{"compound": "ScSe₂", "space_group": "C2/m", "system": "positive charge carriers (holes)", "method": "HSE06 with spin–orbit coupling", "largest ratio of power factor to scattering time at 300 K [×10¹⁰ W/(m K² s)]": 15, "largest ratio of power factor to scattering time at 600 K [×10¹⁰ W/(m K² s)]": 40, "largest ratio of power factor to scattering time at 900 K [×10¹⁰ W/(m K² s)]": 61}
{"compound": "K₂NaYF₆", "space_group": "Fm-3m", "system": "positive charge carriers (holes)", "method": "HSE06 with spin–orbit coupling", "remark": "The holes are so heavy that they may hop rather than move in bands, which the calculation assumes", "largest ratio of power factor to scattering time at 300 K [×10¹⁰ W/(m K² s)]": 29, "largest ratio of power factor to scattering time at 600 K [×10¹⁰ W/(m K² s)]": 32, "largest ratio of power factor to scattering time at 900 K [×10¹⁰ W/(m K² s)]": 30}
{"compound": "AgHg₂AlTe₄", "space_group": "I-42m", "system": "conduction-band electrons", "method": "HSE06 with spin–orbit coupling", "maximum power factor per unit relaxation time (PF/τ) for Seebeck magnitudes ≥ 100 μV/K at 300 K [×10¹⁰ W/(m K² s)]": 1.0, "maximum power factor per unit relaxation time (PF/τ) for Seebeck magnitudes ≥ 100 μV/K at 600 K [×10¹⁰ W/(m K² s)]": 2.8, "maximum power factor per unit relaxation time (PF/τ) for Seebeck magnitudes ≥ 100 μV/K at 900 K [×10¹⁰ W/(m K² s)]": 14}
{"compound": "SrZn2N2", "space_group": "P-3m1", "system": "electrons", "method": "HSE06 with spin–orbit coupling", "largest ratio of power factor to scattering time at 300 K [×10¹⁰ W/(m K² s)]": 1.6, "largest ratio of power factor to scattering time at 600 K [×10¹⁰ W/(m K² s)]": 4.4, "largest ratio of power factor to scattering time at 900 K [×10¹⁰ W/(m K² s)]": 7.9}